Mg2Ni (#225) by LDA => softest optical mode frequency at q = 0 (negative if unstable) 209.2 1/cm
UPt2Sn (#194), +2.4% biaxial strain in (0001), no Poisson relaxation by PBEsol+SOC (remark: doubtful) => calculated band gap 0.00 eV; vs experiment: unstrained UPt2Sn (ZrPt2Al type, P63/mmc): band gap 0 eV (a metal, no gap)
ZrTi7N4 (#38) by r²SCAN => unit-cell parameter a 6.129 angstrom, length of lattice vector b 7.002 angstrom, lattice parameter c 7.169 angstrom, density ρ 5.206 g cm⁻³, mean nearest-neighbor separation 2.075 angstrom, shortest N–X distance (X in the first shell) 2.047 angstrom
CO2 (Pa-3), at 1 GPa by r2SCAN+D3(BJ) (remark: doubtful) => hole effective mass (harmonic mean over directions) 3.973 m0